Crystal & Space group & System & Theory & Remark & Result \\
\hline
the gas-phase dissociative ionization e⁻ + HNEtMe → C2H5⁺ + NHMe + 2 e⁻ & - & parent molecule: ethylmethylamine & r2SCAN-D4//ωB97X-D3(BJ) & - & thermochemical threshold energy at 0 K 11.34 eV \\
gas-phase ion-pair formation e⁻ + InCpMe → InMe⁺ + Cp⁻ + e⁻ & - & - & CCSD(T)//ωB97X-D3(BJ) & not checked against measurements & thermochemical threshold energy at 0 K 6.80 eV \\
C-type Y$_2$O$_3$ & - & oxygen self-interstitial (O$_\text{i}$), charge -1, spin 1/2, about C1 symmetry, nucleus: Y with 7 O at 2.26 to 2.38 Å, 2.26 Å from the atom with the most spin, mean of 2 alike & PBEsol on HSE06 geometries & this charge is never the stable one & net spin on the atom (in its Voronoi cell) -0.005 electrons \\
wurtzite Al$_{0.75}$Sc$_{0.25}$N with 18.8% Mg on the cation sublattice compensated by V_N on 6.25% of N sites & - & zero external stress, random alloy modelled by one Al$_{27}$Sc$_{12}$Mg$_9$N$_{45}$ SQS, no domain walls & HSE06 hybrid DFT & the same calculation in r2SCAN+rVV10 missed its lab check; uncertain, as one strain is very soft & piezoelectric constant d33 109.8 pm/V; piezoelectric constant d31 -33.2 pm/V; piezoelectric constant d15 -2.0 pm/V \\
initially clean amorphous InGaZnO$_4$ with 6.0 O atoms per nm² replaced by S & - & reaction O(surface) + H2S(g) → S(surface) + H2O(g), surface unit cell of 1.16 nm² & HSE06//r2SCAN+rVV10 & not checked against measurements; a rebuilt layer, which a real surface needn't reach; one patch of a glass that a learned potential made & mean reaction energy (from zero up to this coverage) -1.10 eV; mean reaction energy (from 3.4 per nm² up to this coverage) -0.89 eV \\
[LaF$_3$(H$_2$O)$_5$]⁰(aq) & - & singlet complex with a dodecahedral structure & B3LYP-D4/C-PCM with 12 explicit outer waters & - & mean bond length from La to F 2.426 Å; mean bond length from La to water 2.689 Å; number of hydrogen bonds donated to the outer waters 8; number of hydrogen bonds accepted from the outer waters 8 \\
hydroxylated monoclinic HfO$_2$(-111) surface (2.3 terminal OH/nm², 2.3 bridging OH/nm²) & - & surface O atom (bonded to 3 Hf, and to C of the adsorbate; 1.5 Å below the adsorbate-free surface's top heavy atom) beside intact adsorbed CO2, at a coverage of 0.76/nm² & HSE06 ΔSCF on r2SCAN+rVV10 geometries & its lab check passed, but had no case like this; at best metastable, as a reacted form is lower & core-level O 1s binding energy (from the vacuum level of the adsorbate-free surface, calibrated to one measured line) 537.31 eV; core-level O 1s binding-energy shift (relative to the substrate's own line) 2.11 eV \\
wurtzite GaN & - & substitutional tin impurity at the gallium site paired with the gallium vacancy (Sn$_\text{Ga}$–V$_\text{Ga}$), net magnetization 2 μB (q = 0), 1 μB (q = -1) & r2SCAN meta-GGA & this method missed its lab check & transition level above valence band (0/-1) 1.02 eV; transition level below conduction band (0/-1) 1.34 eV \\
loss of H⁺ from gas-phase GeHBr⁺ leaving neutral GeBr & - & - & ωB97M-V//ωB97X-D3(BJ) & not checked against measurements & dissociation energy at 0 K 7.01 eV \\
free-standing (112) slab of tetragonal (P42/nmc) Hf$_{0.5}$Zr$_{0.5}$O$_2$ with 8 cation layers & - & indexing cell: 3.6 × 3.6 × 5.2 Å, cation order: alternating Hf/Zr planes, biaxial strain: +1.5%, adsorbates: none & HSE06 on r2SCAN+rVV10 geometries & not checked against measurements; it may have no barrier to the lower form; only metastable; the k-mesh can miss a band edge & ionisation energy (mean of both faces) 6.96 eV; electron affinity (mean of both faces) 2.01 eV; theoretical band gap (counting any surface states) 4.95 eV \\
cleavage of the Ga–P bond by HF in water for the Ga(OH)$_2$(H$_2$O)-PH$_2$ cluster model of GaP & - & no further explicit waters, etchant at 1 mol/L, a path on which the metal first binds the new group & LC-ωPBE-D3(BJ)/SMD//B3LYP-D4 & this method missed its lab check; includes the metal's uptake of water; the metal may hold too few waters & Gibbs energy of the reactant complex relative to the separated reactants (25 °C) -14.3 kJ/mol; Gibbs energy of the first transition state relative to the separated reactants (Ga-F forms and H transfer, 25 °C) 18.7 kJ/mol; Gibbs energy of the first intermediate relative to the separated reactants (with the bond whole and a new group other than water on the metal, 25 °C) -37.9 kJ/mol; Gibbs energy of the second transition state relative to the separated reactants (2 H transfers, 25 °C) 27.9 kJ/mol; Gibbs energy of the second intermediate relative to the separated reactants (with the bond whole and a new group other than water on the metal, 25 °C) -35.2 kJ/mol; Gibbs energy of the third transition state relative to the separated reactants (Ga-P breaks, 25 °C) -1.0 kJ/mol \\
dissociation of adsorbed SiFI into SiF* and I* on Si-terminated Mo$_3$Si(110) & - & - & harmonic transition-state theory on RPBE//rev-vdW-DF2 & - & log10 of the forward rate constant in s⁻¹ (200 °C) 10.6; log10 of the forward rate constant in s⁻¹ (300 °C) 11.0; log10 of the forward rate constant in s⁻¹ (400 °C) 11.3; log10 of the backward rate constant in s⁻¹ (300 °C, per site at unit coverages) 10.2 \\
amorphous InGaZnO_x (In/Ga/Zn molar ratio 1/2/1) & - & Zn atom (neighbours O at 1.90, 1.94 and 1.99 Å; nearest metal Zn at 2.91 Å; 1.95 Å from the defect) at an O vacancy holding one H (charge 0; as H on metal; the missing O was bonded to 2 In, 1 Ga and 1 Zn; nearest metals In at 1.7 Å, Zn at 1.9 Å, Ga at 2.5 Å, In at 2.7 Å and Zn at 3.9 Å) & r2SCAN meta-GGA & a learned potential made the glass; this form is never the stable one in HSE06 & net s spin on the atom (in its PAW sphere) 0.040 electrons; net p spin on the atom (in its PAW sphere) 0.045 electrons; net d spin on the atom (in its PAW sphere) 0.008 electrons \\
pair of neutral Sr and Ir atoms in vacuum & - & lowest-energy electronic solution found, classical scattering integral over the repulsive part of the pair potential, energy as E$_{CM}$ & scalar-relativistic PBE0 & not checked against measurements & momentum-transfer cross section (at 100 eV) 4.88 Å²; momentum-transfer cross section (at 300 eV) 3.27 Å²; momentum-transfer cross section (at 1000 eV) 1.91 Å²; momentum-transfer cross section (at 3000 eV) 1.05 Å² \\
clean TiN(100) & - & Cl atom (bonded to Ti of the surface) of adsorbed atomic Cl, at a coverage of 0.86/nm² & PBEsol ΔSCF on r2SCAN+rVV10 geometries & not checked against measurements & core-level Cl 2p3/2 binding-energy shift (relative to Cl bonded to H in gaseous HCl, after adding the adsorbate-free surface's work function) -6.42 eV \\
alpha-cristobalite SiO$_2$(101) with 4.9 surface Si-H sites/nm² & - & reaction Si-H* + HfCl4 → Si-Cl* + HfHCl3, 1.63 nm² surface unit cell & r2SCAN+rVV10 & - & length of the new Si-Cl bond in the product 2.03 Å \\
CdTe & F-43m & Te vacancy at the coherent (111) twin boundary, rotation-type twin, total supercell charge 0 & HSE06 on r2SCAN geometries & not checked against measurements; the reference site may not be converged & segregation energy (on the site nearest the fault plane, negative if bound) 0.050 eV \\
tetragonal (P42/nmc) HfO$_2$ co-doped with 6.25 at.% Gd and 6.25 at.% Nb (cation basis) & - & stress-free, Hf$_{28}$Gd$_2$Nb$_2$O$_{64}$ SQS supercell, one configuration & r2SCAN+rVV10 & the tetragonal cell is distorted, and is tetragonal only on average & mean Bader charge of Gd 2.22 e; mean Bader charge of Hf 2.74 e; mean Bader charge of Nb 2.84 e; mean Bader charge of O -1.36 e \\
amorphous Al2O3 with 7.2 OH per nm² & - & reaction O-H* + TiCl4 → O-TiCl3* + HCl, 1.11 nm² cell & HSE06-D3(BJ)//r2SCAN+rVV10 & r2SCAN+rVV10 missed its lab check on barriers; one patch of a glass that a learned potential made; other bonds change too; the slab has a lower form & activation barrier (from the adsorbed state) 0.43 eV; transition-state energy (relative to the separated reactants) -1.32 eV \\
elementary step CH$_2$N* → HCN* + H* at the Al/Ni-terminated (110) surface of NiAl & - & - & rev-vdW-DF2 & this method missed its lab check & activation barrier from the adsorbed reactant 1.26 eV \\
first transition state in the aqueous cleavage of the Ti-N bond of Ti(OH)3-NHTi(OH)3 (a cluster model of the oxidised surface of a nitride of Ti) by NH2OH (by its O) & - & 3 further explicit waters, etchant at 1 mol/L, a path on which the metal first binds the new group; at this point: Ti-O forms & B3LYP-D4/C-PCM & - & Ti-N distance (bond to the leaving group) 2.082 Å; magnitude of the imaginary frequency 54 cm-1; Ti-O distance (forming bond) 3.004 Å; angle between the forming bond and the bond to the leaving group 74 degrees \\
solution-phase equilibrium [Sn(C$_3$H$_4$N$_2$)(H$_2$O)$_3$]²⁺ ⇌ [Sn(C$_3$H$_4$N$_2$)(OH)(H$_2$O)]⁺ + H⁺ + H$_2$O (solvent: water) & - & ligand, in any protonation state: imidazole & r2SCAN-D4/SMD//B3LYP-D4 with no outer waters and a literature proton hydration energy & the same calculation in ωB97M-V/SMD missed its lab check; the method's mean absolute error on like measurements is 4.0 log units & pKa at 25 °C 0.2 \\
a shorted capacitor of wurtzite Al0.67Sc0.33N (0001) between Al-ended RhAl(001) electrodes & - & 8 cation planes thick, ordered alloy with zigzag chains of the rarer cation, CsCl-type RhAl strained to fit the film, abrupt single-domain model, at the interface that the polarization points away from & r2SCAN+rVV10 & not checked against measurements; the electrode is strained by up to 5.3% & areal density of contacts from the film's Al to the electrode's Al 4.8 per nm²; shortest length of contacts from the film's Al to the electrode's Al 2.83 Å; mean length of contacts from the film's Al to the electrode's Al 2.84 Å \\
gas-phase reaction NbF4(NHMe) → NbF4 + NHMe & - & - & ωB97M-V//PBE0-D3(BJ) & not checked against measurements & bond dissociation enthalpy at 298 K 316.8 kJ/mol; Gibbs energy of reaction at 298 K and 1 bar 263 kJ/mol; Gibbs energy of reaction at 500 K and 1 bar 226 kJ/mol; Gibbs energy of reaction at 700 K and 1 bar 190 kJ/mol \\